Simulation summary

Within LDA, Ti₂Cu₃Ag₃ intermetallic [P2₁/m] (2 + 2 superlattice) is found to have a computed electronic band gap of 0.00 eV.
Within sX-LDA, ZrTe [P-6m2] is found to have a computed electronic band gap of 0.00 eV.